When RhSi on GaP(110) is calculated with r²SCAN, the interfacial energy per unit area (γ_int) is 1.16 J m⁻².

We ran r2SCAN+rVV10 on half-Heusler yttrium platinum antimonide (110)/tetragonal CdZnTe2(100) [zincblende (110)] and found that its ideal work of separation is 1.35 J m⁻², its closest atomic contact across the interface is 2.80 Å and its interface dipole is -0.07 eV.